Calculated properties

Mn-doped Ir(111) (one substitutional Mn in the topmost layer) / rev-vdW-DF2 / vertical position of Mn above the clean surface's outermost atoms: 0.07 Å / shift of Mn from its lattice site: 0.07 Å / shortest Mn–Ir distance: 2.73 Å / Bader charge of the manganese atom: 0.80 e / change in the slab's magnetic moment: 2.7 μB / largest shift in a host atom's position: 0.02 Å